Calculated properties

## Ge2SiO6 (Ibam)
r²SCAN results
remark: with most of the surface rearranged
elongation of the equilibrium crystal shape: 1.02
flatness of the minimum-surface-energy crystal shape: 1.09
fraction of the Wulff shape covered by the predominant {hkl} family: 54 %
weighted surface energy γ̄ (Wulff shape): 1.03 J/m^2
formation energy of a 5-nanometer particle: -2.011 eV/atom
equilibrium morphology sphericity: 0.881

## YInS3 (Pnma)
r²SCAN results
volume per atom: 21.1 Å³/atom